DFT results

| Compound | Case | Method | Remark | Bulk energy of the parent phase with respect to monoclinic P21/c bulk [meV per cation] |
|---|---|---|---|---|
| a free-standing (100) film of 8 cation layers cut from tetragonal (P42/nmc) ZrO2 | indexed on a 3.6 × 3.6 × 5.2 Å cell, with 1 NH3 taken up on each face per 37 Å² cell | LDA on r²SCAN+rVV10 geometries | not checked against measurements | 54.7 |
| isolated slab with 10 metal-atom layers built from bulk ferroelectric Pca21 HfO2 in the (101) orientation | polar axis c, bare | LDA on r²SCAN+rVV10 geometries | not checked against measurements | 48.6 |
| isolated slab with 8 metal-atom layers built from bulk ferroelectric Pca21 Hf0.5Zr0.5O2 in the (011) orientation | polar axis c, Hf and Zr in alternate planes, with 2 × (O replaced by 2 F) on each face per 37 Å² cell | one-shot HSE06 on r²SCAN+rVV10 orbitals and geometries | not checked against measurements | 66.1 |